First-principles data

DFT-r2SCAN predicts that the barium silver gold nitride Ba6AgAu2N (space group R3) has a mean Bader effective charge QB of Ba of 1.05 e, a mean Bader effective charge QB of Ag of -1.21 e, a mean Bader effective charge QB of Au of -1.61 e and a mean Bader effective charge QB of N of -1.89 e.
DFT-r2SCAN predicts that the La-Zn compound LaZn2 (space group P6/mmm) has a mean Bader effective charge QB of La of 1.34 e and a mean Bader effective charge QB of Zn of -0.67 e.